With PBEsol ΔSCF on r²SCAN+rVV10 geometries, we obtain for a Hf atom (in Br2Hf; bonded to 2 Br, and to 3 O of the surface) of the adsorbed product of the step O-H* + O-HfBr3* → (O)2HfBr2* + HBr (earlier: HfBr4 binds at O-H and loses Br as HBr) on HfO2(-111) (monoclinic, hydroxylated, 2.3 terminal OH nm⁻² + 2.3 bridging OH nm⁻²) (0.76 nm⁻² coverage) (remark: not checked against measurements; the product may have lower forms; less sure for a transition metal in a compound) a Hf 4f7/2 core-level shift with respect to Hf bound to 4 Br atoms in gaseous HfBr4 of -2.60 eV.